{"formula": "CoPt(001) on WO3(001)", "xc": "r2SCAN+rVV10 with HSE06 band edges", "remark": "this method failed a lab check: a barrier's change between two metals on one substrate", "electron barrier [eV]": -0.97, "hole barrier [eV]": 2.64}
{"formula": "Fm-3m Pd(100) on Ia-3 Sc2O3(110)", "xc": "r2SCAN+rVV10 with HSE06 band edges", "remark": "this method failed a lab check: a barrier's change between two metals on one substrate", "electron barrier [eV]": 2.90, "hole barrier [eV]": 2.79}
{"formula": "ZrSiS(001) on KHgF3(100)", "xc": "r2SCAN+rVV10 with HSE06 band edges", "remark": "this method failed a lab check: a barrier's change between two metals on one substrate", "electron barrier [eV]": -0.01, "hole barrier [eV]": 2.18}
{"formula": "PtSi–Si(111) interface, with Zr segregated at the interface", "xc": "r2SCAN with HSE06 band edges", "remark": "this method failed its lab check", "electron barrier [eV]": 0.48, "hole barrier [eV]": 0.64}
{"formula": "CuZn(110) bonded to YF3(111) (β-YF3 type)", "xc": "r2SCAN+rVV10 with HSE06 band edges", "electron barrier [eV]": 4.23}
{"formula": "Au on SiGe(001)", "xc": "r2SCAN with HSE06 band edges", "electron barrier [eV]": 0.85, "hole barrier [eV]": 0.18}
{"formula": "Ta3Al2C(100) on Sc2O3(100)", "xc": "r2SCAN+rVV10 with HSE06 band edges", "remark": "this method failed a lab check: a barrier's change between two metals on one substrate", "electron barrier [eV]": 1.29, "hole barrier [eV]": 4.40}
{"formula": "Ni3Se2(11-20) on Mg2PN3(100)", "xc": "r2SCAN+rVV10 with HSE06 band edges", "remark": "this method failed a lab check: a barrier's change between two metals on one substrate", "electron barrier [eV]": 3.22, "hole barrier [eV]": 1.92}
{"formula": "ZrOs2–4H-SiC(0001) interface", "xc": "r2SCAN with HSE06 band edges", "remark": "this method failed its lab check", "electron barrier [eV]": 1.06, "hole barrier [eV]": 2.08}
{"formula": "Ag(110) on CaZn2As2(0001)", "xc": "r2SCAN+rVV10 with HSE06 band edges", "remark": "this method failed a lab check: a barrier's change between two metals on one substrate", "electron barrier [eV]": 0.77, "hole barrier [eV]": 0.45}
{"formula": "LaCuO3(10-14) on SiC2N4(110)", "xc": "r2SCAN+rVV10 with HSE06 band edges", "remark": "this method failed a lab check: a barrier's change between two metals on one substrate", "electron barrier [eV]": 4.18, "hole barrier [eV]": 1.38}
{"formula": "ErPt3–AlGaAs2(001) interface", "xc": "r2SCAN with HSE06 band edges", "remark": "this method failed its lab check; 4f levels left out", "electron barrier [eV]": 0.90, "hole barrier [eV]": 0.84}
{"formula": "single-layer PdSe2 supported on ZrSiSe", "xc": "r2SCAN+rVV10 with HSE06 band edges", "remark": "this method failed a lab check: a barrier's change between two contacts, against spectra", "electron barrier [eV]": 1.221, "hole barrier [eV]": 1.024}
{"formula": "a-B2O3 on Ga2AsP", "xc": "r2SCAN with hybrid band edges", "remark": "a learned potential made the glass; this method failed its lab check", "electron barrier [eV]": 4.107, "hole barrier [eV]": 4.462}
{"formula": "a-Hf0.9Zn0.1O1.63N0.18 on GaN", "xc": "r2SCAN with hybrid band edges", "remark": "a learned potential made the glass; this method failed a lab check: barrier for electrons", "electron barrier [eV]": 1.347}
{"formula": "Mg2La–β-Ga2O3(001) interface", "xc": "r2SCAN with HSE06 band edges", "remark": "this method failed its lab check", "electron barrier [eV]": -0.13, "hole barrier [eV]": 4.32}
{"formula": "PtSi–Si(110) interface, with B segregated at the interface", "xc": "r2SCAN with HSE06 band edges", "remark": "this method failed its lab check", "electron barrier [eV]": 0.89, "hole barrier [eV]": 0.23}
{"formula": "Pd(111) on In2O3(11−20) (corundum structure)", "xc": "r2SCAN+rVV10 with HSE06 band edges", "electron barrier [eV]": 0.05}
{"formula": "Cr(110) bonded to CdF2(110) (fluorite type)", "xc": "r2SCAN+rVV10 with HSE06 band edges", "electron barrier [eV]": -0.36}
{"formula": "Hf2Ge(112) on Sr3SiO5(110)", "xc": "r2SCAN+rVV10 with HSE06 band edges", "remark": "this method failed a lab check: a barrier's change between two metals on one substrate", "electron barrier [eV]": 1.89, "hole barrier [eV]": 3.73}
{"formula": "SrRuO3(010) on AlGaAs2(001) [zincblende (100)]", "xc": "r2SCAN+rVV10 with HSE06 band edges", "remark": "this method failed a lab check: a barrier's change between two metals on one substrate", "electron barrier [eV]": 0.93, "hole barrier [eV]": 0.82}
{"formula": "Pd(111) on NiF2(101)", "xc": "r2SCAN+rVV10 with HSE06 band edges", "remark": "this method failed a lab check: a barrier's change between two metals on one substrate", "electron barrier [eV]": 3.01, "hole barrier [eV]": 2.97}
{"formula": "NbRh3(111) on Tl2O(0001)", "xc": "r2SCAN+rVV10 with HSE06 band edges", "remark": "this method failed a lab check: a barrier's change between two metals on one substrate", "electron barrier [eV]": -0.25, "hole barrier [eV]": 1.21}
{"formula": "single-layer SnO supported on Pt(110)", "xc": "r2SCAN+rVV10 with HSE06 band edges", "remark": "the sheet didn't stay whole; this method failed a lab check: a barrier's change between two contacts, against spectra", "electron barrier [eV]": 2.568, "hole barrier [eV]": 1.42}